[r2SCAN] O vacancy with 2 added H atoms near the amorphous HfO2/amorphous InGa3Zn2O8 interface, at a depth of 2.0 Å in amorphous HfO2 from interface 1 (remark: one site in one model; the passivant doesn't stay bonded at the defect; this method missed its lab check): O–H bond length in charge state +4 = 0.980 Å, harmonic O-H stretching-mode wavenumber (q = +4) = 3387 cm⁻¹, fundamental O-H stretch frequency (anharmonic), charge state +4 = 3110 cm⁻¹, harmonic O–D stretching frequency, charge state +4 = 2466 cm⁻¹, O-D local vibrational mode (LVM) frequency with anharmonic correction, charge state +4 = 2320 cm⁻¹
[r2SCAN] Si-for-Ga substitution with extra H near the interface of a-SiO2 capping a-InGaZnO4 (model 2), at a depth of 4.2 Å in amorphous InGaZnO4 from interface 1 (remark: one site in one model; this method missed its lab check): O–H bond length in charge state +2 = 0.964 Å, harmonic O-H stretching-mode wavenumber (q = +2) = 3766 cm⁻¹, fundamental O-H stretch frequency (anharmonic), charge state +2 = 3588 cm⁻¹, harmonic O–D stretching frequency, charge state +2 = 2742 cm⁻¹, O-D local vibrational mode (LVM) frequency with anharmonic correction, charge state +2 = 2647 cm⁻¹